Calculated properties

Sb3Te [Cmcm] / r2SCAN+rVV10 / hyperbolic window width 0.00 eV
Cu3Al [Pmmn] / DFT-r2SCAN / hyperbolic window width 0.00 eV
MgPdPt2 [P4/mmm] / DFT-r2SCAN / hyperbolic window width 0.00 eV
TaPd6In [P4/mmm] / DFT-r2SCAN / hyperbolic window width 0.00 eV
Pd3Te8 [R-3] / r2SCAN+rVV10 / hyperbolic window width 0.00 eV
FeCo2Ga4 [I4/mmm] / DFT-r2SCAN / hyperbolic window width 0.00 eV
Mg6ZnIn5 [P2/m] / DFT-r2SCAN / hyperbolic window width 0.00 eV
WNi6Zn [P4/mmm] / DFT-r2SCAN / hyperbolic window width 0.00 eV
MgAuZn [Cmcm] / DFT-r2SCAN / hyperbolic window width 0.00 eV
U2Ru3Be [R-3m] / DFT-r2SCAN / hyperbolic window width 0.00 eV
CaRuZn [Imma] / DFT-r2SCAN / hyperbolic window width 0.00 eV
Fe2NiPt3 [Cmmm] / DFT-r2SCAN / hyperbolic window width 0.00 eV
Sc3Ru2Pd [P4/mmm] / DFT-r2SCAN / hyperbolic window width 0.00 eV
EuNi5 [P6/mmm] / DFT-r2SCAN / hyperbolic window width 0.00 eV
CuBSe2 [C2/m] / DFT-r2SCAN / hyperbolic window width 0.73 eV
Pt2Si3 [P63/mmc] / DFT-r2SCAN / hyperbolic window width 0.00 eV
PdTe2 [C2/m] / r2SCAN+rVV10 / hyperbolic window width 0.00 eV
Pd3Bi [Pmma] / DFT-r2SCAN / hyperbolic window width 0.00 eV
NbMoB3 [Cmcm] / DFT-r2SCAN / hyperbolic window width 0.00 eV
ordered Ta0.625Nb0.375 [P4/mmm] / DFT-r2SCAN / hyperbolic window width 0.00 eV
TbRe2 [P63/mmc] / DFT-r2SCAN / hyperbolic window width 0.00 eV
Ac2PtZn3 [Pmm2] / DFT-r2SCAN / hyperbolic window width 0.00 eV
Ta6Nb [R-3] / DFT-r2SCAN / hyperbolic window width 0.00 eV
Rh3AuZn4 [Pmmm] / DFT-r2SCAN / hyperbolic window width 0.00 eV
Ta6NbRu [I4/mmm] / DFT-r2SCAN / hyperbolic window width 0.00 eV
Pd3Tl2Se2 [R-3m] / DFT-r2SCAN / hyperbolic window width 0.00 eV
DyRu3B2 [P6/mmm] / DFT-r2SCAN / hyperbolic window width 0.00 eV
MnFe4B2P [I4/mcm] / DFT-r2SCAN / hyperbolic window width 0.00 eV
Ni2Ir [Immm] / DFT-r2SCAN / hyperbolic window width 0.00 eV
MnPd3Au2 [Cmmm] / DFT-r2SCAN / hyperbolic window width 0.00 eV
NiCu3 [Pmmn] / DFT-r2SCAN / hyperbolic window width 0.00 eV
Ni7Ge4 [Imm2] / DFT-r2SCAN / hyperbolic window width 0.00 eV